Computed values

Crystal, Case, Theory, Remark, "Electronic energy change of the reaction, ΔE [eV]", Reaction Gibbs energy at 200 °C with all gaseous species at partial pressures of 1 bar [eV], Reaction Gibbs energy at 300 °C with all gaseous species at partial pressures of 1 bar [eV], Reaction Gibbs energy at 400 °C with all gaseous species at partial pressures of 1 bar [eV]
the reaction Ru(acac)3(g) + 3/2 H2(g) → Ru(s) + 6 C2H4(g) + 3 CO2(g), acac: acetylacetonate, r²SCAN+rVV10//rev-vdW-DF2, "this method missed its lab check, putting depositions too far uphill", 3.75, -1.52, -2.56, -3.57
"reaction of Mo(CH2CHCHCH2)3 gas with 12 O2 gas to form solid molybdenum, 12 CO2(g) and 9 H2(g)", -, RPBE//rev-vdW-DF2, "this method missed its lab check, putting depositions too far uphill", -48.32, -53.98, -54.90, -55.85
reaction Ir(MeCp)(cod)(g) + 4/11 (CH3)3CNH2(g) → Ir(s) + 1.886 cod(g) + 4/11 HCN(g), "cod: 1,5-cyclooctadiene", optB88-vdW//rev-vdW-DF2, "this method missed its lab check, putting depositions too far uphill", 0.72, -0.04, -0.19, -0.35
reaction 2 Al(CH3CH(CH2)CH3)3(g) + RhCp(CO)2(g) → RhAl(s) + AlCp(g) + 6 CH3C(CH2)CH3(g) + 2 CO(g) + 3 H2(g), -, RPBE//rev-vdW-DF2, "this method missed its lab check, putting depositions too far uphill", 2.70, -4.51, -5.81, -7.10
reaction TiBr4(g) + SiCl4(g) + 4 H2(g) → TiSi(s) + 4 HBr(g) + 4 HCl(g), -, rev-vdW-DF2, "this method missed its lab check, putting depositions too far uphill", 6.29, 4.76, 4.45, 4.15
reaction NbI5(g) + 13/2 SiH2I2(g) → NbSi2(s) + 9/2 SiI4(g) + 13/2 H2(g), -, r²SCAN+rVV10//rev-vdW-DF2, "this method missed its lab check, putting depositions too far uphill", -1.79, -3.09, -3.32, -3.56
reaction MoF6(g) + 7 SiH2I2(g) → MoSi2(s) + 3/2 SiF4(g) + 7/2 SiI4(g) + 7 H2(g), -, r²SCAN+rVV10//rev-vdW-DF2, "this method missed its lab check, putting depositions too far uphill", -8.42, -9.90, -10.17, -10.46
reaction WCl5(g) + 13/2 SiHCl3(g) → WSi2(s) + 9/2 SiCl4(g) + 13/2 HCl(g), -, RPBE//rev-vdW-DF2, "this method missed its lab check, putting depositions too far uphill", 1.15, -0.57, -0.90, -1.24